We ran LDA on ZrAlB4 (Pmmm) and found that its wavenumber of the lowest-lying optical phonon at the Brillouin zone centre (negative if imaginary) is 157.3 1/cm.

When zinc-blende GaN (F-43m) (+1% uniaxial strain along [111]) is calculated with GGA-PBEsol, the wavenumber of the lowest-lying optical phonon at the Brillouin zone centre (negative if imaginary) is 524.3 1/cm.

When tetragonal LiZnPS4 (I-4, tetragonal) (biaxially strained by -3% in the (001) plane) is calculated with GGA-PBEsol, the wavenumber of the lowest-lying optical phonon at the Brillouin zone centre (negative if imaginary) is 81.77 1/cm, the average high-frequency dielectric constant is 5.127, the directionally averaged long-wavelength refractive index is 2.264 and the optical birefringence (extraordinary minus ordinary) is 0.051.

We ran GGA-PBE on trigonal Al5GaP6 (P31m, trigonal) and found that its wavenumber of the lowest-lying optical phonon at the Brillouin zone centre (negative if imaginary) is 97.74 1/cm.

When trigonal ordered Mg0.5Zn0.5O (P3m1, trigonal) (-3% [0001] uniaxial strain) is calculated with SevenNet-l3i5 (machine-learned potential), the wavenumber of the lowest-lying optical phonon at the Brillouin zone centre (negative if imaginary) is 135.4 1/cm.

We ran EAM (force field) on rhombohedral Pt3PdFe3 (R3, rhombohedral) and found that its wavenumber of the lowest-lying optical phonon at the Brillouin zone centre (negative if imaginary) is 88.82 1/cm.

We ran GGA-PBE on tetragonal ordered In0.5Al0.5P (P-4m2, tetragonal) ([110] axis strained by +1%, remaining dimensions unchanged) and found that its wavenumber of the lowest-lying optical phonon at the Brillouin zone centre (negative if imaginary) is 102.5 1/cm.

When Mn2FeNi3 (Pmmm) is calculated with MEAM (force field), the wavenumber of the lowest-lying optical phonon at the Brillouin zone centre (negative if imaginary) is 96.29 1/cm.

As measured, HfO2 (phase not stated) has an electronic permittivity of 4 (refractive index squared). We ran GGA-PBEsol on cubic HfO2 (Fm-3m, cubic) and found that its wavenumber of the lowest-lying optical phonon at the Brillouin zone centre (negative if imaginary) is 248.2 1/cm and its average high-frequency dielectric constant is 5.314.

When TaWCN (Pmm2) is calculated with MACE-MPA-0 (machine-learned potential), the wavenumber of the lowest-lying optical phonon at the Brillouin zone centre (negative if imaginary) is 65.83 1/cm.

When rhombohedral Zn2HfSnO6 (R3, rhombohedral) is calculated with SevenNet-l3i5 (machine-learned potential), the wavenumber of the lowest-lying optical phonon at the Brillouin zone centre (negative if imaginary) is 65.80 1/cm.

As measured, AlAs (F-43m) has an electronic permittivity of 8.5. We ran GGA-PBE on wurtzite AlAs (P63mc, hexagonal) and found that its wavenumber of the lowest-lying optical phonon at the Brillouin zone centre (negative if imaginary) is 70.76 1/cm and its average high-frequency dielectric constant is 9.443.

We ran PET-MAD-S 1.6 (machine-learned potential) on a sheet of MoSTe (+3% biaxial strain in its plane) and found that its wavenumber of the lowest-lying optical phonon at the Brillouin zone centre (negative if imaginary) is 155.4 1/cm.

When D022 NbAl3 is calculated with MACE-MPA-0 (machine-learned potential), the wavenumber of the lowest-lying optical phonon at the Brillouin zone centre (negative if imaginary) is 188.5 1/cm.

When orthorhombic ordered Ge0.25Si0.75C (Pmm2, orthorhombic) is calculated with GFN1-xTB (tight binding), the wavenumber of the lowest-lying optical phonon at the Brillouin zone centre (negative if imaginary) is 188.9 1/cm.

When orthorhombic InGaPSb (Pmm2, orthorhombic) (biaxially strained by -1.6% in the (001) plane) is calculated with GGA-PBE, the wavenumber of the lowest-lying optical phonon at the Brillouin zone centre (negative if imaginary) is 51.50 1/cm.

We ran PET-MAD-S 1.6 (machine-learned potential) on orthorhombic MgBe2H6 (C222, orthorhombic) and found that its wavenumber of the lowest-lying optical phonon at the Brillouin zone centre (negative if imaginary) is -381.9 1/cm.

We ran GGA-PBE on PbTiSb2 (R3m) (-1.2% uniaxial strain along [0001]) and found that its wavenumber of the lowest-lying optical phonon at the Brillouin zone centre (negative if imaginary) is 22.76 1/cm.

We ran r²SCAN on rutile (TiO2) (biaxially strained by -1.5% in the (001) plane) and found that its wavenumber of the lowest-lying optical phonon at the Brillouin zone centre (negative if imaginary) is 85.95 1/cm.

We ran MACE-MPA-0 (machine-learned potential) on Si3GeSn2 (Imm2) and found that its wavenumber of the lowest-lying optical phonon at the Brillouin zone centre (negative if imaginary) is 51.76 1/cm.

We ran GGA-PBEsol on orthorhombic ordered In0.75Ga0.25P (Amm2, orthorhombic) (+1.12% [100]/[010] shear strain) and found that its wavenumber of the lowest-lying optical phonon at the Brillouin zone centre (negative if imaginary) is 51.37 1/cm.

We ran RPBE on tetragonal WRu (P4/mmm, tetragonal) and found that its wavenumber of the lowest-lying optical phonon at the Brillouin zone centre (negative if imaginary) is 133.7 1/cm.

When SrPbSn2O6 (I4mm) is calculated with MACE-MPA-0 (machine-learned potential), the wavenumber of the lowest-lying optical phonon at the Brillouin zone centre (negative if imaginary) is -142.0 1/cm.

As measured, MgF2 (P42/mnm) has an electronic permittivity of 1.91 (rutile), a refractive index of 1.38 (tetragonal, anisotropic) and a size of the birefringence of 0.012 (single crystal, green light, optically positive). We ran GGA-PBE on rutile MgF2 (P42/mnm) and found that its wavenumber of the lowest-lying optical phonon at the Brillouin zone centre (negative if imaginary) is 90.72 1/cm, its average high-frequency dielectric constant is 1.971, its directionally averaged long-wavelength refractive index is 1.404 and its optical birefringence (extraordinary minus ordinary) is 0.012.

When hexagonal ordered Pt2Si0.25Ge0.75 (P-6m2, hexagonal) is calculated with SevenNet-l3i5 (machine-learned potential) (remark: doubtful: it relaxed to a cell whose proportions differ from the given one's by over 8%), the wavenumber of the lowest-lying optical phonon at the Brillouin zone centre (negative if imaginary) is -49.21 1/cm.

When wurtzite AlN (biaxially strained by -1.5% in the (0001) plane) is calculated with r²SCAN+rVV10, the wavenumber of the lowest-lying optical phonon at the Brillouin zone centre (negative if imaginary) is 243.3 1/cm.

We ran PET-OMat-S (machine-learned potential) on trigonal TiCrN (P3m1, trigonal) and found that its wavenumber of the lowest-lying optical phonon at the Brillouin zone centre (negative if imaginary) is 192.8 1/cm.

When rhombohedral CdGa2O4 (R3m, rhombohedral) is calculated with GFN1-xTB (tight binding), the wavenumber of the lowest-lying optical phonon at the Brillouin zone centre (negative if imaginary) is 23.93 1/cm.

When cubic WCo2 (Fd-3m, cubic) is calculated with GGA-PBEsol, the wavenumber of the lowest-lying optical phonon at the Brillouin zone centre (negative if imaginary) is -78.55 1/cm.

We ran GGA-PBE on cubic Li2S (Fm-3m, cubic) (same cell size and shape as Li2Se) and found that its wavenumber of the lowest-lying optical phonon at the Brillouin zone centre (negative if imaginary) is 230.3 1/cm.

We ran SevenNet-0 (machine-learned potential) on tetragonal Cs2AgScCl6 (P4/mmm, tetragonal) and found that its wavenumber of the lowest-lying optical phonon at the Brillouin zone centre (negative if imaginary) is 23.09 1/cm.

We ran LDA on SnGe (P63mc) (-0.8% uniaxial strain along [11-20]) and found that its wavenumber of the lowest-lying optical phonon at the Brillouin zone centre (negative if imaginary) is 39.40 1/cm.